{"formula": "reaction Ru(acac)(CO)2* → Ru(acac)(CO)* + CO* on Ru(10-11)", "case": "acac: acetylacetonate", "xc": "RPBE//rev-vdW-DF2", "remark": "only an estimate, as no saddle converged", "activation energy from the adsorbed reactant [eV]": 0.03}
{"formula": "splitting of CH3NH2* into CH3* and NH2* on the Al3Ta(110) surface with aluminum as the outermost layer", "xc": "rev-vdW-DF2", "remark": "this method missed its lab check", "activation energy from the adsorbed reactant [eV]": 1.87, "E_TS − E(gas-phase reactant) [eV]": 0.78}
{"formula": "decomposition of the NO adsorbate to N and O adatoms on copper (111)", "xc": "r2SCAN+rVV10//rev-vdW-DF2", "remark": "the same calculation in rev-vdW-DF2 missed its lab check", "activation energy from the adsorbed reactant [eV]": 1.38}
{"formula": "the reaction CH3CO* → CH3C* + O* on Al/Co-terminated CoAl(110)", "xc": "rev-vdW-DF2", "remark": "this method missed its lab check", "activation energy from the adsorbed reactant [eV]": 0.46}
{"formula": "cleavage of hydrogen from surface-bound SiH3I, with SiH2I and H both staying adsorbed, on CoSi2(111) terminated by silicon", "xc": "r2SCAN+rVV10//rev-vdW-DF2", "remark": "the same calculation in rev-vdW-DF2 missed its lab check; the saddle is mainly another motion than the bond's breaking", "activation energy from the adsorbed reactant [eV]": 0.24, "E_TS − E(gas-phase reactant) [eV]": -0.15}
{"formula": "MoO(NH2)Cl2* → MoO(NH2)Cl* + Cl* on the Mo/N-terminated β-Mo2N(001) surface", "xc": "optB88-vdW//rev-vdW-DF2", "remark": "the same calculation in rev-vdW-DF2 missed its lab check; the program warned about an electronic state", "activation energy from the adsorbed reactant [eV]": 0.54}
{"formula": "surface reaction SiH2I(ads) → SiHI(ads) + H(ads) on C49-TiSi2(021) with Si termination (lattice parameters a < c < b)", "xc": "r2SCAN+rVV10//rev-vdW-DF2", "remark": "the same calculation in rev-vdW-DF2 missed its lab check", "activation energy from the adsorbed reactant [eV]": 0.42}
{"formula": "cyclo[CH2CH2CHCHCH]* → CpH* + H* on Co(0001)", "xc": "RPBE//rev-vdW-DF2", "activation energy from the adsorbed reactant [eV]": 0.41}
{"formula": "cleavage of fluorine from surface-bound WF2, with WF and F both staying adsorbed, on tetragonal WSi2(112) terminated by silicon", "xc": "rev-vdW-DF2", "remark": "this method missed its lab check", "activation energy from the adsorbed reactant [eV]": 0.04}
{"formula": "elementary step Ir(CH2CHCH2)(CO)2* → Ir(CO)2* + CH2CHCH2* on IrAl(110) with mixed Al/Ir termination", "xc": "r2SCAN+rVV10//rev-vdW-DF2", "remark": "the same calculation in rev-vdW-DF2 missed its lab check", "activation energy from the adsorbed reactant [eV]": 1.05}
{"formula": "reaction Ir(EtCp)(cod)* → Ir(EtCp)* + cod* on Ir(111)", "case": "cod: 1,5-cyclooctadiene", "xc": "optB88-vdW//rev-vdW-DF2", "remark": "the same calculation in rev-vdW-DF2 missed its lab check; DFT didn't follow the whole path", "activation energy from the adsorbed reactant [eV]": 1.70, "E_TS − E(gas-phase reactant) [eV]": 0.24}
{"formula": "SiHOH(a) → OH(a) + SiH(a) on the molybdenum (111) surface", "xc": "optB88-vdW//rev-vdW-DF2", "remark": "the same calculation in rev-vdW-DF2 missed its lab check", "activation energy from the adsorbed reactant [eV]": 0.38}
{"formula": "COOH(a) → COH(a) + O(a) on the Rh(211) facet", "xc": "RPBE//rev-vdW-DF2", "activation energy from the adsorbed reactant [eV]": 1.80}
{"formula": "the reaction Ta(NH3)Cl* → Ta(NH3)* + Cl* on N-terminated ε-TaN(10-11)", "xc": "RPBE//rev-vdW-DF2", "activation energy from the adsorbed reactant [eV]": 0.78}
{"formula": "dissociation of adsorbed PF into adsorbed F and P on Ni/Si-terminated NiSi(111)", "xc": "r2SCAN+rVV10//rev-vdW-DF2", "remark": "the same calculation in rev-vdW-DF2 missed its lab check", "activation energy from the adsorbed reactant [eV]": 0.48}
{"formula": "dissociation of adsorbed CO into C and O adatoms on the Si-terminated NbSi2(10-12) surface", "xc": "optB88-vdW//rev-vdW-DF2", "remark": "the same calculation in rev-vdW-DF2 missed its lab check", "activation energy from the adsorbed reactant [eV]": 1.02, "E_TS − E(gas-phase reactant) [eV]": -0.35}
{"formula": "the reaction SiCl3I* → SiCl2I* + Cl* on Si-terminated TaSi2(10-12)", "xc": "r2SCAN+rVV10//rev-vdW-DF2", "remark": "the same calculation in rev-vdW-DF2 missed its lab check", "activation energy from the adsorbed reactant [eV]": 0.50, "E_TS − E(gas-phase reactant) [eV]": 0.00}
{"formula": "the reaction Mo(CO)4* → Mo(CO)3* + CO* on Si-terminated Mo5Si3(110)", "xc": "RPBE//rev-vdW-DF2", "activation energy from the adsorbed reactant [eV]": 0.07}
{"formula": "PtCl(CO)2 dissociation into PtCl(CO) and CO on the Si-terminated (011) surface of PtSi (lattice axes b < a < c)", "xc": "rev-vdW-DF2", "remark": "this method missed its lab check; a bond is so stretched that an adsorbate may be little more than its pieces; the barrier may be too low, as DFT didn't follow the whole path", "activation energy from the adsorbed reactant [eV]": 0.52}
{"formula": "elementary step AlH(CH3)2* → AlH(CH3)* + CH3* on NiAl(110) with mixed Al/Ni termination", "xc": "rev-vdW-DF2", "remark": "this method missed its lab check", "activation energy from the adsorbed reactant [eV]": 0.39, "E_TS − E(gas-phase reactant) [eV]": -1.40}
{"formula": "reaction star-C4* → CCC* + C* on Ru/Si-terminated CsCl-type RuSi(110)", "case": "star-C4: three bare carbon atoms around a fourth", "xc": "r2SCAN+rVV10//rev-vdW-DF2", "remark": "the same calculation in rev-vdW-DF2 missed its lab check", "activation energy from the adsorbed reactant [eV]": 1.20}
{"formula": "the reaction Mo((CH3)3CN)2(CH3NCH2)(N(CH3)2)* → Mo((CH3)3CN)2(N(CH3)2)* + CH3NCH2* on Si-terminated tetragonal MoSi2(112)", "xc": "rev-vdW-DF2", "remark": "this method missed its lab check", "activation energy from the adsorbed reactant [eV]": 0.38}
{"formula": "CHCHCHCHCH* formation from adsorbed cyclopentadienyl on Ni(111)", "xc": "RPBE//rev-vdW-DF2", "activation energy from the adsorbed reactant [eV]": 1.02}
{"formula": "CHNC dissociation into CH and CN on the Si-terminated (011) surface of IrSi (lattice axes b < a < c)", "xc": "r2SCAN+rVV10//rev-vdW-DF2", "remark": "the same calculation in rev-vdW-DF2 missed its lab check", "activation energy from the adsorbed reactant [eV]": 1.05}